Simulation summary

compound; symmetry; theory; remark; result
triclinic C13H9BCl3N; P-1; r²SCAN+rVV10; -; theoretical least direct gap 1.93 eV
trigonal Mn2O9Sr3Zr; P-3m1; r²SCAN+U; -; "mean Bader charge (Sr) 1.63 e; mean Bader charge (Mn) 2.03 e; mean Bader charge (Zr) 2.60 e; mean Bader charge (O) -1.28 e"
hexagonal Ca3Ga3GePd2; P-62m; r²SCAN; -; "absorption of a small sphere in water (400 to 700 nm) 15 μm²/μm³; absorption of a small sphere in water (700 to 1350 nm) 5.1 μm²/μm³"
rhombohedral PoRb4S; R-3m; r²SCAN shifted to the HSE06 gap with spin–orbit coupling; -; "theoretical onset above band gap 0.16 eV; onset of direct absorption at 10 per μm 2.98 eV; direct absorption at 589 nm 1.8 per μm; efficiency of an ideal solar cell 0.5 μm thick by direct absorption 23.1 %"
tetragonal Fr2Po4RbTa; I-42m; r²SCAN+rVV10; -; "field gradient Vzz (Ta) 0.20 ×10²¹ V/m²; field gradient's asymmetry (Ta) 0.00; quadrupole coupling size (Ta) 15.5 MHz; highest NQR line (Ta) 3.31 MHz; field gradient Vzz (Po) 8.96 ×10²¹ V/m²; field gradient's asymmetry (Po) 0.25"
orthorhombic Cs2NiS4Ta; Fddd; HSE06; -; "theoretical least direct gap 2.58 eV; theoretical band gap with spin-orbit coupling 2.58 eV"
cubic CuInPdRh; F-43m; r²SCAN; metallic, and in good metals electrons carry most of the heat; "bulk over shear modulus 2.92; longitudinal sound speed 4.81 km/s; transverse sound speed 2.33 km/s; mean sound speed 2.62 km/s; Debye temperature 317 K; minimum lattice thermal conductivity 0.87 W/(m K)"
orthorhombic In3Se2; Fdd2; r²SCAN+rVV10; -; "absorption of a small sphere in water (400 to 700 nm) 12 μm²/μm³; absorption of a small sphere in water (700 to 1350 nm) 3.7 μm²/μm³"
monoclinic Au3PdZn2; C2/m; r²SCAN; -; "field gradient Vzz (Pd) 3.98 ×10²¹ V/m²; field gradient's asymmetry (Pd) 0.67; quadrupole coupling size (Pd) 63.5 MHz; highest NQR line (Pd) 17.7 MHz"
orthorhombic SbScZr2; Cmcm; r²SCAN; -; "quadrupole coupling size (Sb) 28.9 MHz; highest NQR line (Sb) 8.62 MHz"
monoclinic Cu2S3Si; -; r²SCAN shifted to the HSE06 gap; -; "theoretical onset above band gap 0.10 eV; onset of direct absorption at 10 per μm 2.85 eV; direct absorption at 589 nm 4.2 per μm; efficiency of an ideal solar cell 0.5 μm thick by direct absorption 23.9 %"
C17H17NO4Zn; C2; r²SCAN+rVV10; -; "elastic constant (C44) 6.6 GPa; elastic constant (C55) 2.2 GPa; elastic constant (C66) 7.8 GPa; elastic constant (C15) -0.6 GPa; elastic constant (C25) 0.4 GPa; elastic constant (C35) 0.6 GPa"